| compound | method | remark | TO phonon frequency at Γ [cm-1] | measured |
|---|---|---|---|---|
| olivine NiLiPO4 | PBEsol | the highest polar mode's | 1085 | - |
| sphalerite-type CdTe | PBEsol | - | 141 | zone-centre TO phonon = 140 cm⁻¹ (cubic) |